Simulation summary

r2SCAN run on GaAlO3 (R32), R32 order with 12% unlike pairs (remark: doubtful: it includes the strain energy of another functional's geometry) finished: configurational energy relative to the ordered R32 structure containing 75% unlike pairs = 0.142 meV atom⁻¹